2H-WS2 (P63/mmc), La on W's site by DD-RSH-CAM → nearest-neighbour La–S distance, charge state 0 2.67 Å, displacement of La from the lattice site in charge state 0 0.01 Å, nearest-neighbour La–S distance, charge state -1 2.68 Å, displacement of La from the lattice site in charge state -1 0.01 Å, nearest-neighbour La–S distance, charge state -2 2.67 Å, displacement of La from the lattice site in charge state -2 0.02 Å
triclinic Ge4SSe3 (P-1, triclinic), La incorporated on the Ge sublattice (La_Ge), an ordered alloy, on the 2i site with 1 S + 2 Se neighbours at a mean 2.53 Å by DD-RSH-CAM → nearest-neighbour La–S distance, charge state +1 2.93 Å, displacement of La from the lattice site in charge state +1 0.64 Å
La substituting for Mo in free-standing monolayer 2H-MoS2 by HSE06 hybrid DFT (remark: such sites, shapes and spins missed their lab check) → nearest-neighbour La–S distance in charge state +1 2.65 Å, Bader charge of the La atom in charge state +1 1.69 e, nearest-neighbour La–S distance in charge state 0 2.68 Å, Bader charge of the La atom in charge state 0 1.66 e, nearest-neighbour La–S distance in charge state -1 2.72 Å, Bader charge of the La atom in charge state -1 1.63 e